Simulation summary

1. CaMgGe₂O₆ (C2/c): r2SCAN single-crystal elastic constant C44 67.0 GPa, single-crystal elastic constant C55 44.1 GPa, single-crystal elastic constant C66 63.6 GPa, single-crystal elastic constant C15 19.0 GPa, single-crystal elastic constant C25 9.5 GPa, single-crystal elastic constant C35 10.2 GPa
2. YMg₇ (P-6m2): r2SCAN 4d-projected local density of states at the Fermi level per eV per yttrium atom 1.77
3. MgP₂O₆ (C2/c): r2SCAN modulus of rigidity 57.7 GPa, modulus of elasticity in tension 142 GPa, Poisson ratio 0.23, crystallographic density Dx 2.98 g/cm^3, bulk modulus −V(∂P/∂V) 85.6 GPa, A^U 0.46 [measured: MgP2O6 (amorphous): density 2.43 g/cm³ (melt-quenched glass)]
4. Co2Ir3 (R-3m): r2SCAN modulus of rigidity 175 GPa, modulus of elasticity in tension 440 GPa, Poisson ratio 0.25, crystallographic density Dx 17.6 g/cm^3, bulk modulus −V(∂P/∂V) 299 GPa, A^U 0.53
5. La₂Ru₃Si (R-3m): r2SCAN magnetic moment per atom 0.00 μ_B/atom
6. C₈H₆Cl₄CuN₄ (P2₁/c): r²SCAN+rVV10 average Cu Bader charge 1.06 e, average C Bader charge 0.60 e, average N Bader charge -1.27 e, average H Bader charge 0.15 e, average Cl Bader charge -0.42 e
7. Hf₅ZrN₃ (C2/m): r2SCAN average Hf Bader charge 0.97 e, average Zr Bader charge 1.20 e, average N Bader charge -2.02 e
8. PdAgZn₆ (P-6m2): r2SCAN average volume of palladium atoms by Bader partitioning 18.0 Å^3, average volume of silver atoms by Bader partitioning 17.4 Å^3, average volume of zinc atoms by Bader partitioning 13.2 Å^3
9. CsTl₂SbBr₆ (R3), 121Sb Mössbauer resonance: r²SCAN+rVV10 δ(Sb) relative to InSb -9.79 mm/s, Sb quadrupole coupling constant 0.18 mm/s, antimony electric field gradient (Vzz) -0.42 ×10²¹ V/m², asymmetry parameter of the electric field gradient at Sb 0.00
10. Sr₃ScTa₂O₉ (P-3m1): r2SCAN L* 26, a* coordinate in CIELAB color space 4, colour coordinate b* -12, C* (CIELAB color) 13
11. PdReCl6 (C2/m): r²SCAN+rVV10 magnetic moment per atom 0.00 μ_B/atom
12. K₃Ba₂WO₆ (P-1): r²SCAN+U shifted to the HSE06 gap theoretical absorption onset relative to the band gap 0.49 eV, lowest photon energy with direct absorption coefficient α_dir ≥ 10 μm⁻¹ 4.15 eV, direct absorption coefficient at 589 nm 1.1 per μm, ideal solar conversion efficiency of a 0.5 micron thick PV cell without phonon-assisted absorption 17.1 %
13. Sc8PdAu2 (C2/m): r2SCAN magnetic moment per atom 0.00 μ_B/atom
14. ZrAg₃ (Pmmn): r2SCAN formation energy -0.03 eV atom⁻¹
15. MoCo5 (P-62m): r2SCAN bare Drude plasma energy 3.97 eV, minimum principal-axis bare plasma energy ħω_p,min 3.77 eV, fraction of incident sunlight absorbed by an opaque specimen 36 %, T_vis of a 10 nm film 11 %, hyperbolic bandwidth 0.00 eV, interband ε2 averaged over 800–2500 nm 48
16. BaPdPtZn (R3m): r2SCAN L* 72, a* coordinate in CIELAB color space 3, colour coordinate b* 0.00, C* (CIELAB color) 3
17. Mg₂Au₂Zn (Immm): r2SCAN 5d-projected local density of states at the Fermi level per eV per gold atom 0.065, 3d-projected local density of states at the Fermi level per eV per zinc atom 0.005
18. Hg₃Te₂S (Cmc2₁): r²SCAN+rVV10 average volume of mercury atoms by Bader partitioning 28.2 Å^3, average volume of tellurium atoms by Bader partitioning 38.6 Å^3, average volume of sulfur atoms by Bader partitioning 26.6 Å^3
19. SrCo3O6 (C2/m): HSE06 maximum absolute local magnetic moment on Co (atomic-sphere integration) 1.04 Bohr magnetons
20. KInPuCl₅ (P-1): r²SCAN+U energy above the hull (EAH) 47 meV per atom, crystallographic density Dx 3.53 g/cm^3
21. SmGa (Cmcm): r2SCAN modulus of rigidity 38.7 GPa, modulus of elasticity in tension 96.9 GPa, Poisson ratio 0.25, crystallographic density Dx 7.22 g/cm^3, bulk modulus −V(∂P/∂V) 65.3 GPa, A^U 0.37
22. VMn₂B₄ (Immm): r2SCAN interband imaginary permittivity ε″ at 3 eV 14, interband imaginary permittivity ε″ at 5 eV 9.4
23. PbTi(PO4)2 (C2/c): r2SCAN single-crystal elastic constant C46 6.3 GPa
24. BaZrSe3 (Pm-3m): r²SCAN+rVV10 formation energy -1.87 eV atom⁻¹